First-principles data

When Tl2Na8ClF7Br2 in Pm is calculated with PET-MAD-S 1.6 (machine-learned potential), the volume is 18.0 Å³ per atom.
We ran RPBE on MoW2Si6 in C2/m and found that its density of states within about 0.2 eV of the Fermi level is 0.083 states/eV per atom.
When Zr2SeTe3 in P3m1 is calculated with DFT (LDA), the density of states within about 0.4 eV of the Fermi level is 0.520 states/eV per atom.
We ran DFT (LDA) on a (100)-oriented slab of MnP (about 8 Å thick, with boron in place of the outermost phosphorus) and found that its density of states within about 0.2 eV of the Fermi level is 1.022 states/eV per atom, its spin polarisation near the Fermi level is -5.33 % and its largest spin moment on one atom is 0.613 μB.
We ran PET-OMat-S (machine-learned potential) on Ru3Cu in Pm-3m and found that its volume is 13.5 Å³ per atom.
When a Bi2MnCa(100) slab in P4/nmm (9.1 Å thick) is calculated with DFT-PBE (remark: not the ground state), the mean distance to the nearest neighbour is 2.900 Å, the distance between the film's outermost nuclei is 7.250 Å and the shortest distance between two atoms is 2.670 Å.
We ran DFT (LDA) on a (10-10)-oriented slab of ZrN (about 8 Å thick, with phosphorus in place of the outermost nitrogen) and found that its work function is 5.20 eV.
We ran DFT (LDA) on a Be3MgO4(11-20) slab in P3m1 (7.2 Å thick) and found that its calculated smallest direct gap is 3.939 eV.
When Nb substituting for Sn (site 1 of 2) in a sheet of TaSn3Se8 (1 in 6) is calculated with DFT-r2SCAN, the density of states within about 0.4 eV of the Fermi level is 0.282 states/eV per atom.
We ran DFT-PBEsol on nitrogen at the carbon position (NC) (site 4 of 5) in SiC in P3m1 (with 5% nitrogen) (remark: doubtful) and found that its net spin moment of the cell is 0.109 μB and its largest spin moment on one atom is 0.005 μB.
We ran DFT (LDA) on nitrogen at the oxygen position (NO) (next to 2 Si and 1 Sn) in SnSi3O8 in Cmmm (with 12.5% nitrogen) and found that its lattice constant a is 6.017 Å, its lattice constant b is 6.206 Å, its lattice constant c is 5.669 Å, its mean distance from the doped site to its 3 nearest neighbours is 1.858 Å and its change in volume per atom is 1.824 %.
When Mg substituting for Zn (site 3 of 4) in CdZn2O3 in P3m1 (1 in 12) is calculated with DFT-PBE, the substitution energy is -2.51 eV.